Calculated properties

| compound | space group | case | functional | remark | result |
|---|---|---|---|---|---|
| Li3Ni2F10 | No. 3 | - | r2SCAN+U | - | ρ 3.36 g/cm^3; Fermi-level density of states 0.037 per eV per atom |
| Li2FeSbO6 | No. 146 | double counting: following, kelvin: 600 | PBEsol+DMFT at 600 K, paramagnetic | - | paramagnetic DFT+DMFT gap 1.6 eV; largest long-time local moment (z component, paramagnetic DMFT) 2.9 Bohr magnetons; largest DMFT instantaneous on-site magnetic moment (z component) 3.19 Bohr magnetons |
| LiCoVSiO6 | No. 5 | gap: HSE06, wavelength: 589, thickness: 500 | r2SCAN+U with independent particles and HSE06's gap | - | polarization anisotropy of the absorption onset 0.03 eV; absorption coefficient at 589 nm 0.00 per μm; IPA optical dielectric constant 3.91; Abbe number (νd) 16.3 |
| KScSe2 | R-3m | gap: HSE06, wavelength: 589, thickness: 500 | an independent-particle absorption spectrum (r2SCAN+rVV10, shifted to HSE06's gap) | - | calculated offset of the absorption edge above Eg 0.82 eV; polarization anisotropy of the absorption onset 0.33 eV; absorption coefficient at 589 nm 0.00 per μm; photovoltaic efficiency limit for an absorber thickness of 500 nm 2.4 %; n(589 nm) 2.57; Δn(589 nm) 0.264 |
| barium diazide | No. 70 | - | r2SCAN meta-GGA | - | mean atomic volume 17.2 Å3/atom |
| Rb2Co3Pd14 | No. 166 | - | r2SCAN meta-GGA | - | formation energy per atom 0.07 eV per atom |
| L21 Ru2NbAl | - | - | DFT (PBE) | - | magnetic moment per atom 0.00 Bohr magnetons per atom |
| Y2Co3P4 | No. 115 | - | r2SCAN meta-GGA | the magnetic order is undecided | largest local moment 0.76 Bohr magnetons; Js 0.06 T; Fermi-level spin polarization magnitude 6 % |
| CoAsO4 | No. 74 | - | r2SCAN+U | - | mean atomic volume 10.7 Å3/atom |
| Ti3Fe3C | P4/mmm | - | r2SCAN meta-GGA | - | magnetic moment per atom 0.44 Bohr magnetons per atom |
| BaAu2 | No. 227 | - | DFT (PBE) | - | ρ 11.44 g/cm^3; energy relative to competing phases 216 meV atom⁻¹; cohesion energy 3.20 eV per atom; Fermi-level density of states 0.48 per eV per atom |
| HfZrPt2 | No. 38 | - | r2SCAN meta-GGA | - | mean atomic volume 18.9 Å3/atom |
| La2Ni11Sn6 | No. 166 | - | r2SCAN meta-GGA | - | formation energy per atom -0.19 eV per atom |
| HfIrSi | No. 62 | - | DFT (PBE) | - | formation energy per atom -1.08 eV per atom |
| Pa3USb5 | No. 193 | - | r2SCAN+rVV10 | - | formation energy per atom -0.64 eV per atom |
| MgTi2TaN5 | No. 8 | - | r2SCAN meta-GGA | - | formation energy per atom -1.46 eV per atom |